Calculated properties

Co5SbTe2 (space group I4/mmm) by rVV10 -> density 7.951 g/cm³, mean distance to the nearest neighbour 2.541 Å, lattice constant a 3.759 Å, lattice constant c 19.85 Å, mean distance from the Co site to its first shell of neighbours 2.607 Å